Calculated properties

Al₈Ga₇SiSb₁₆ (space group P1, triclinic) | HSEsol | crystallographic density Dx: 4.88 g/cm³ | E_compound − E_competing phases: 44 meV per atom
MoScN₂ (space group R3̄m, rhombohedral) | r²SCAN | crystallographic density Dx: 6.65 g/cm³ | E_compound − E_competing phases: 59 meV per atom | cohesive energy Ec: 6.11 eV per atom | DOS at the Fermi level: 0.22 per eV per atom
Sc₃GeN₂ (space group P6₃/mmc, hexagonal) | r²SCAN | crystallographic density Dx: 4.66 g/cm³ | E_compound − E_competing phases: 47 meV per atom | cohesive energy Ec: 5.96 eV per atom | DOS at the Fermi level: 0.18 per eV per atom
Ru₂ZrSc (space group Fm3̄m, cubic) | r²SCAN | crystallographic density Dx: 8.39 g/cm³ | E_compound − E_competing phases: -10 meV per atom | cohesive energy Ec: 6.28 eV per atom | DOS at the Fermi level: 0.39 per eV per atom
Sc3MgCo2 (space group P4/mmm) | r²SCAN | crystallographic density Dx: 4.17 g/cm³ | E_compound − E_competing phases: -5 meV per atom | cohesive energy Ec: 4.13 eV per atom | DOS at the Fermi level: 0.34 per eV per atom
ordered InSe₀.₅S₀.₅ (space group P3m1, trigonal) | optB86b-vdW | crystallographic density Dx: 4.36 g/cm³ | E_compound − E_competing phases: 122 meV per atom
Cu₆₄O (space group F4̄3m, cubic), ISPIN = 1 | r²SCAN | crystallographic density Dx: 9.08 g/cm³ | cohesive energy Ec: 3.87 eV per atom | DOS at the Fermi level: 0.223 per eV per atom
WCsN₂ (space group Fd3̄m, cubic) | r²SCAN | crystallographic density Dx: 6.91 g/cm³ | E_compound − E_competing phases: 31 meV per atom | cohesive energy Ec: 5.16 eV per atom | DOS at the Fermi level: 0.37 per eV per atom
CrNiTe₄ (space group P2/m, monoclinic) | r2SCAN+rVV10 | crystallographic density Dx: 6.98 g/cm³ | E_compound − E_competing phases: 22 meV per atom | cohesive energy Ec: 3.38 eV per atom | DOS at the Fermi level: 0.34 per eV per atom
K3Ag2 (space group C2/c) | r²SCAN | crystallographic density Dx: 2.91 g/cm³ | E_compound − E_competing phases: 67 meV per atom | cohesive energy Ec: 1.59 eV per atom | DOS at the Fermi level: 0.35 per eV per atom
Ga₃Ca₃N₅ (space group P1̄, triclinic) | GGA-PBEsol | crystallographic density Dx: 4.43 g/cm³ | E_compound − E_competing phases: 37 meV per atom
Ca2BeN2 (space group I4/mmm) | r²SCAN | crystallographic density Dx: 2.70 g/cm³ | E_compound − E_competing phases: -38 meV per atom | cohesive energy Ec: 4.66 eV per atom
Pd₂Se (space group Pnma, orthorhombic) | r²SCAN | crystallographic density Dx: 9.70 g/cm³ | E_compound − E_competing phases: 103 meV per atom | cohesive energy Ec: 3.75 eV per atom | DOS at the Fermi level: 0.56 per eV per atom
NiHoSb₂ (space group P4/nmm, tetragonal) | GGA-PBEsol | crystallographic density Dx: 9.18 g/cm³ | E_compound − E_competing phases: 15 meV per atom | DOS at the Fermi level: 0.60 per eV per atom
CaB₆ (calcium boride) (space group Pm3̄m, cubic) | r²SCAN | crystallographic density Dx: 2.46 g/cm³ | E_compound − E_competing phases: -144 meV per atom | cohesive energy Ec: 6.08 eV per atom | DOS at the Fermi level: 0.01 per eV per atom [observed: density = 2.43 g/cm³ (theoretical density)]
Pt₇TbGe₂ (space group I4/mmm, tetragonal) | r²SCAN | crystallographic density Dx: 16.46 g/cm³ | E_compound − E_competing phases: 10 meV per atom | DOS at the Fermi level: 0.27 per eV per atom
In₈ZnY₇Te₁₆ (space group Cm, monoclinic) | HSEsol | crystallographic density Dx: 5.93 g/cm³ | E_compound − E_competing phases: 60 meV per atom
Zr3InN (space group Cmcm) | r2SCAN+rVV10 | crystallographic density Dx: 7.28 g/cm³ | E_compound − E_competing phases: -52 meV per atom | cohesive energy Ec: 6.17 eV per atom | DOS at the Fermi level: 0.49 per eV per atom
ZrS₃ (zirconium trisulphide) (space group P2₁/m, monoclinic) | r2SCAN+D4 | crystallographic density Dx: 3.68 g/cm³ [observed: density = 3.66 g/cm³ (monoclinic, 298 K)]
Mg4GaAl3Cr4S16 (space group P2/m) | r²SCAN | crystallographic density Dx: 3.04 g/cm³ | E_compound − E_competing phases: 19 meV per atom | cohesive energy Ec: 4.18 eV per atom
Ga₂Sr₃As₄ (space group C2/c, monoclinic) | LDA | crystallographic density Dx: 5.10 g/cm³ | E_compound − E_competing phases: -8 meV per atom [observed: density = 4.847 g/cm³ (single crystal, 200 K, calculated from X-ray cell)]
NiAs-type magnesium polonide (space group P6₃/mmc, hexagonal) | r2SCAN+rVV10 | crystallographic density Dx: 6.83 g/cm³ | cohesive energy Ec: 2.85 eV per atom [observed: density = 6.7 g/cm³ (NiAs type, calculated from lattice parameters)]
TaZrN₃ (space group Pnma, orthorhombic) | r²SCAN | crystallographic density Dx: 9.72 g/cm³ | cohesive energy Ec: 7.07 eV per atom
Ga2Hf5N3 (space group R-3m) | GGA-PBEsol | crystallographic density Dx: 12.42 g/cm³ | E_compound − E_competing phases: 18 meV per atom | DOS at the Fermi level: 0.32 per eV per atom
YAl (space group Cmcm), no spin | r²SCAN | crystallographic density Dx: 3.76 g/cm³ | cohesive energy Ec: 4.32 eV per atom | DOS at the Fermi level: 0.921 per eV per atom [observed: YAl (Cmcm): density = 3.921 g/cm³ (X-ray density)]
La3Co (space group Pnma) | GGA-PBEsol | crystallographic density Dx: 7.17 g/cm³ | E_compound − E_competing phases: 1 meV per atom | DOS at the Fermi level: 1.24 per eV per atom
Mo₂TaB₂ (space group P4/mbm, tetragonal) | r²SCAN | crystallographic density Dx: 11.13 g/cm³ | E_compound − E_competing phases: 97 meV per atom | cohesive energy Ec: 6.82 eV per atom | DOS at the Fermi level: 0.48 per eV per atom
SrCdBi2 (space group P4/nmm) | r2SCAN+rVV10 | crystallographic density Dx: 8.28 g/cm³ | cohesive energy Ec: 2.69 eV per atom | DOS at the Fermi level: 0.217 per eV per atom [observed: SrCdBi2 (SrZnBi2 type, I4/mmm): density = 8.35 g/cm³ (single crystal, X-ray density, X-ray diffraction)]
LuSeO₃F (space group P1̄, triclinic), ISPIN = 1 | r²SCAN | crystallographic density Dx: 5.73 g/cm³ | cohesive energy Ec: 5.25 eV per atom
GaIn₈Y₇Te₁₆ (space group R3̄m, rhombohedral) | HSEsol | crystallographic density Dx: 5.97 g/cm³ | E_compound − E_competing phases: 59 meV per atom
Mn₂Li₂O₃ (space group R3̄m, rhombohedral) | r2SCAN+U | crystallographic density Dx: 4.21 g/cm³ | E_compound − E_competing phases: 5 meV per atom
Cd₄Dy (space group Imma, orthorhombic) | r²SCAN | crystallographic density Dx: 8.83 g/cm³ | E_compound − E_competing phases: 24 meV per atom | DOS at the Fermi level: 0.55 per eV per atom